{"compound": "La4Ni3O10", "space_group": "I4/mmm", "system": "+0.5% uniaxial strain along [001]", "method": "SevenNet-l3i5 (machine-learned potential)", "strain energy per atom [meV per atom]": 0.152, "σ (uniaxial, tension positive) [GPa]": 0.747}
{"compound": "AgB", "space_group": "P63/mmc", "method": "r2SCAN+rVV10", "theoretical band gap E_g [eV]": 0.0}